Computed values

AlB2-type titanium diboride by r²SCAN => N(E) within ~0.2 eV of EF 0.121 states/eV per atom
γ-TiCu (space group P4/nmm), -1.2% biaxial strain in the (110) plane by GGA-PBE => N(E) within ~0.2 eV of EF 0.611 states/eV per atom, avg. Fermi velocity vF 3.778 10⁵ m/s, elastic strain energy 4.039 meV/atom, average in-plane stress (tensile positive) -3.328 GPa